compound & space group & case & method & remark & result & measured \\
\hline
Rb$_2$CdFCl$_3$ & No. 71 & - & PET-MAD-S 1.6 (machine-learned potential) & - & lowest zone-center optical phonon frequency (negative if imaginary) 19.66 cm^-1 & - \\
BaSr$_2$S$_3$ & No. 15 & - & hybrid DFT (HSE06) & - & mean interatomic distance between sulfur and its 6 nearest neighbouring atoms 3.084 angstrom & - \\
ScPtAgZn (110) & No. 216 & 4.5 Å thick layer & DFT (LDA) & - & DOS within ~0.2 eV of E$_F$ 0.601 states/eV per atom & - \\
BaMgS$_2$ (100) & No. 62 & 3.6 Å thick layer & hybrid DFT (HSE06) & - & surface formation energy 0.54 J/m^2 & - \\
MgAgSn (110) & No. 216 & 18.2 Å thick layer & MS-B86bl & doubtful: it includes the strain energy of another functional's geometry & surface formation energy 0.79 J/m^2 & - \\
Ni$_2$Cu$_4$Al (11-20) & No. 160 & 6.4 Å thick layer & DFT (r2SCAN) & doubtful & DOS within ~0.2 eV of E$_F$ 0.565 states/eV per atom; maximum atom-resolved spin moment 0.833 Bohr magnetons & - \\
barium indium oxide (Ba$_2$In$_2$O$_5$) & No. 15 & neutral barium vacancy (site 2 of 2), calculated in a cell of 36 atoms & vdW-DF2 & doubtful: the moment doesn't fit the electron count, so bands are partly filled on this k-mesh & M$_{tot}$ per cell 1.866 Bohr magnetons; maximum atom-resolved spin moment 0.567 Bohr magnetons & - \\
SrSnS$_3$ & No. 148 & antimony atom occupying a tin lattice site, site fraction 1/6 & hybrid DFT (HSE06) & - & substitution energy 1.18 eV & - \\
CaPt$_2$AuO$_6$ & No. 12 & boron atom occupying an oxygen lattice site (3-fold site), site fraction 1/18 & HSE03 & - & DOS within ~0.4 eV of E$_F$ 0.152 states/eV per atom & - \\
cinnabar-type mercury(II) selenide & - & silicon atom occupying a selenium lattice site, x_Si = 8.33% & r2SCAN+D3(BJ) & - & theoretical largest energy gap near the Fermi level 0.428 eV; theoretical HOMO-LUMO energy gap ΔE$_{HL}$ 0.231 eV & undoped HgSe (F-43m): band gap 0.0 eV (zero-gap material) \\
Ca$_4$Sb$_2$S & No. 122 & neutral calcium vacancy, 28-atom supercell, elemental reference states & AM05 & doubtful: it includes the strain energy of another functional's geometry & defect formation energy 3.06 eV & - \\
Ba$_2$Cu$_2$BiS$_5$ (010) & No. 12 & 8.1 Å thick layer & DFT (r2SCAN) & - & electron work function 4.57 eV & - \\
Cs2Sb & Pnma & neutral Sb vacancy (11-fold site), 48-atom cell & DFT (LDA) & doubtful: the result may have an error that comes from the set-up or the analysis & maximum atom-resolved spin moment 0.000 Bohr magnetons & - \\
Au6Cu3Ga2 & P-1 & - & MACE-MPA-0 (machine-learned potential) & - & average volume per atom 16.3 Å3/atom & - \\
VMo (110) & No. 227 & 10.8 Å thick layer & DFT-PBEsol & - & surface formation energy 3.00 J/m^2 & - \\
B2 IrAl & - & gold atom occupying an iridium lattice site, site fraction 1/16 & DFT (r2SCAN) & - & cell length a 3.005 angstrom; average bond length at the dopant site (8 nearest neighbors) 2.630 angstrom; relative change in mean atomic volume 1.207 % & - \\